the monoclinic La2NiMnO6 (111) surface (terminated by 2 O over 2 O and O) was studied in r²SCAN+U, where its magnetic moment within the atomic spheres of the uppermost Ni atoms equals 1.62 Bohr magnetons and its magnetic moment within the atomic spheres of the uppermost Mn atoms equals 2.61 Bohr magnetons. Within DFT (r2SCAN), the Co5Ga3 (110) surface (Cmmm) (terminated by a half layer of CoGa over CoGa and 2 Co) is found to have a magnetic moment within the atomic spheres of the uppermost Co atoms of 1.78 Bohr magnetons. The (20-1) surface of GeVTe6 (C2/m) (ending in Te over Te and Te) was studied in r²SCAN+rVV10, where its magnetic moment within the atomic spheres of the uppermost V atoms equals 1.41 Bohr magnetons. the SrFe2P2 (101) surface (I4/mmm) (terminated by P over Fe) was studied in DFT (r2SCAN), where its magnetic moment within the atomic spheres of the uppermost Fe atoms equals 2.55 Bohr magnetons. Within DFT (r2SCAN), the γ-CuMoO4 (010) surface (terminated by O over MoO, Cu, O, O and O) is found to have a magnetic moment within the atomic spheres of the uppermost Cu atoms of 0.65 Bohr magnetons. the CuWO4 (001) surface (P-1) (terminated by O over Cu) was studied in DFT (r2SCAN), where its magnetic moment within the atomic spheres of the uppermost Cu atoms equals 0.60 Bohr magnetons. Within r²SCAN+U, the CoPdPt2O6 (021) surface (Cmmm) (terminated by 2 O over O) is found to have a magnetic moment within the atomic spheres of the uppermost Co atoms of 2.62 Bohr magnetons. the Ti4CrC5 (0001) surface (R-3m) (terminated by a half layer of Cr over C) was studied in DFT (r2SCAN), where its magnetic moment within the atomic spheres of the uppermost Cr atoms equals 1.42 Bohr magnetons. Within DFT (r2SCAN), the Cu3SnF8 (101) surface (C222) (terminated by CuF2 over CuSnF4) is found to have a magnetic moment within the atomic spheres of the uppermost Cu atoms of 0.56 Bohr magnetons. the Co2(SeO3)F2 (001) surface (Pnma) (terminated by Se over 2 O (out of O2F2), 2 F (out of O2F2), O and 4 Co) was studied in r²SCAN+U, where its magnetic moment within the atomic spheres of the uppermost Co atoms equals 2.56 Bohr magnetons. the Cu3Nb2O8 (112) surface (P-1) (terminated by O over O) was studied in DFT (r2SCAN), where its magnetic moment within the atomic spheres of the uppermost Cu atoms equals 0.63 Bohr magnetons. The (100) surface of CuMnTeO6 (P42nm) (ending in 3 O over CuMnTe) was studied in DFT (r2SCAN), where its magnetic moment within the atomic spheres of the uppermost Cu atoms equals 0.64 Bohr magnetons and its magnetic moment within the atomic spheres of the uppermost Mn atoms equals 2.35 Bohr magnetons. the VZn3 (111) surface (P4/mmm) (terminated by VZn3 over VZn3) was studied in DFT (r2SCAN), where its magnetic moment within the atomic spheres of the uppermost V atoms equals 2.37 Bohr magnetons. Within DFT (r2SCAN), the Mn2Ge (10-10) surface (P-62m) (terminated by Mn over Ge, Mn and Mn2Ge) is found to have a magnetic moment within the atomic spheres of the uppermost Mn atoms of 3.74 Bohr magnetons. Within r²SCAN+U+rVV10, the CsNiI3 (10-10) surface (P63/mmc) (terminated by Cs over I) is found to have a magnetic moment within the atomic spheres of the uppermost Ni atoms of 1.54 Bohr magnetons. Within DFT (r2SCAN), the orthorhombic Cu2MnGeS4 (120) surface (terminated by CuS over MnS and S) is found to have a magnetic moment within the atomic spheres of the uppermost Mn atoms of 4.13 Bohr magnetons. Within DFT (r2SCAN), the Ti2WO6 (0001) surface (P-31m) (terminated by a half layer of W over 3 O) is found to have a magnetic moment within the atomic spheres of the uppermost W atoms of 0.84 Bohr magnetons and a magnetic moment within the atomic spheres of the uppermost Ti atoms of 0.12 Bohr magnetons. The (021) surface of BaRuO4F (P-1) (ending in O over O, O, O and BaRuF) was studied in DFT (r2SCAN), where its magnetic moment within the atomic spheres of the uppermost Ru atoms equals 0.29 Bohr magnetons. the calcite-type FeBO3 (01-12) surface (terminated by a half layer of BO over O) was studied in r²SCAN+U, where its magnetic moment within the atomic spheres of the uppermost Fe atoms equals 3.90 Bohr magnetons. Within DFT (r2SCAN), the (110) facet of gupeiite (Fe3Si) (terminated by Fe3Si over Fe3Si) is found to have a magnetic moment within the atomic spheres of the uppermost Fe atoms of 2.77 Bohr magnetons. the V2S3 (010) surface (P-1) (terminated by a half layer of VS2 over a half layer of VS2 and V2S2) was studied in DFT (r2SCAN), where its magnetic moment within the atomic spheres of the uppermost V atoms equals 0.04 Bohr magnetons. Within DFT (r2SCAN), the (12-30) surface of Sr3V2O3S4 (P63) (ending in Sr (out of Sr2O) over O, S, O (out of OS), S (out of OS), VS, SrO (out of Sr2O) and S) is found to have a magnetic moment within the atomic spheres of the uppermost V atoms of 0.00 Bohr magnetons. Within DFT (r2SCAN), the (110) surface of Cr3Rh (Pm-3n) (ending in half a plane of Rh over Cr) is found to have a magnetic moment within the atomic spheres of the uppermost Cr atoms of 3.33 Bohr magnetons. Within DFT (r2SCAN), the Mn5Ge3 (0001) surface (P63/mcm) (terminated by a half layer of Mn over Mn3Ge3) is found to have a magnetic moment within the atomic spheres of the uppermost Mn atoms of 4.06 Bohr magnetons. The (112) surface of CoCrO4 (Cmcm) (ending in O over O) was studied in r²SCAN+U, where its magnetic moment within the atomic spheres of the uppermost Co atoms equals 2.50 Bohr magnetons. Within r²SCAN+U, the Na3VF6 (010) surface (P21/c) (terminated by F over F) is found to have a magnetic moment within the atomic spheres of the uppermost V atoms of 1.49 Bohr magnetons. The (101) surface of Sr2RhO3 (Immm) (ending in Sr over O) was studied in DFT (r2SCAN), where its magnetic moment within the atomic spheres of the uppermost Rh atoms equals 0.46 Bohr magnetons. the Ba3IrO7 (301) surface (P4/mbm) (terminated by 2 O over Ba) was studied in DFT (r2SCAN), where its magnetic moment within the atomic spheres of the uppermost Ir atoms equals 0.65 Bohr magnetons. Within DFT (r2SCAN), the (10-12) surface of BiAlIrO6 (P-31c) (ending in 2 O over 2 O and AlIr) is found to have a magnetic moment within the atomic spheres of the uppermost Ir atoms of 0.21 Bohr magnetons. the Sc2MnRh5B2 (110) surface (P4/mbm) (terminated by a half layer of Mn over ScRh2) was studied in DFT (r2SCAN), where its magnetic moment within the atomic spheres of the uppermost Mn atoms equals 4.22 Bohr magnetons. Within DFT (r2SCAN), the (0001) surface of TiNb4S8 (P63/mmc) (ending in half a plane of Ti over 4 S) is found to have a magnetic moment within the atomic spheres of the uppermost Ti atoms of 1.33 Bohr magnetons. the GdBe13 (110) surface (Fm-3c) (terminated by Be over 2 Be) was studied in DFT (r2SCAN), where its magnetic moment within the atomic spheres of the uppermost Gd atoms equals 7.08 Bohr magnetons.